DFT results

| formula | theory | interface energy per unit area [J m-2] |
|---|---|---|
| Rh3Se8–AlGaN2 (000-1) interface | r²SCAN | 1.95 |
| YCu2 on CdS(000-1) | r²SCAN | -1.92 |
| Au5Sn–AlN (10-10) interface | r²SCAN | 1.58 |
| NiSi–Si (111) interface, with Sb segregated at the interface | r²SCAN | 1.25 |
| Nb3Au–H-terminated diamond (110) interface | r²SCAN | 1.22 |
| PdBi2–ZnO (0001) interface | r²SCAN | 1.24 |
| Pb–GaP (001) interface | r²SCAN | 0.81 |
| TaPt3 on InGaAs2(001) | r²SCAN | 1.07 |
| Y3Si5–Si (110) interface, with N segregated at the interface | r²SCAN | 0.45 |
| W on CdSe(0001) | r²SCAN | 1.81 |
| MoNi4 on AlGaAs2(001) | r²SCAN | 0.89 |
| PdSn3 on AlGaN2(0001) | r²SCAN | 1.31 |
| CuSe2–InAlAs2 (001) interface | r²SCAN | -0.37 |
| WSi2 on Si(001), with segregated La | r²SCAN | 1.39 |
| CrB on BP(110) | r²SCAN | 3.10 |
| ScIn3–SiGe (110) interface | r²SCAN | 0.59 |
| ScSe–4H-SiC (000-1) interface | r²SCAN | 1.22 |
| Hf2Ga–Si (001) interface | r²SCAN | 0.14 |
| Au–InGaP2 (110) interface | r²SCAN | 0.48 |
| Sb–Cd2SeTe (110) interface | r²SCAN | 0.55 |
| HfSi on InGaP2(110) | r²SCAN | 1.23 |
| In–CdTe (110) interface | r²SCAN | 0.09 |
| Ti3Cu4–Si (001) interface | r²SCAN | -0.11 |
| Gd3Si5 on Si(110), with segregated Ca | r²SCAN | 0.47 |
| ScAs–ZnSe (110) interface | r²SCAN | 0.00 |
| TiSb on ZnO(0001) | r²SCAN | -2.38 |
| V3Rh on GaN(000-1) | r²SCAN | 1.19 |
| PdCoO2–BeTe (001) interface | r²SCAN | -3.17 |
| Sn–Ge (110) interface | r²SCAN | 0.45 |
| MnSi–Si (111) interface | r²SCAN | 1.18 |
| Er3Si5–4H-SiC (0001) interface | r²SCAN | 1.24 |
| Tl–InAlAs2 (110) interface | r²SCAN | 0.51 |